Computed values

## NbO₂ (niobium dioxide) (space group C2/m, monoclinic), +0.75% (001) biaxial strain
WC results
energy relative to the unstrained cell: 1.969 meV/atom
mean in-plane stress, positive in tension: 3.116 GPa

## Pt3ZnO6 (space group Cmmm), +1% uniaxial strain along [100]
HSE06@PBE results
calculated smallest direct gap: 1.336 eV

## Ag₃Au₈Cu (space group C222, orthorhombic)
r²SCAN+D3(BJ) results
remark: doubtful
density of states within about 0.4 eV of the Fermi level: 0.257 states/eV per atom

## Co₅Cu (space group P6̄m2, hexagonal), -3% (0001) biaxial strain
MEAM (force field) results
volume: 10.8 Å³/atom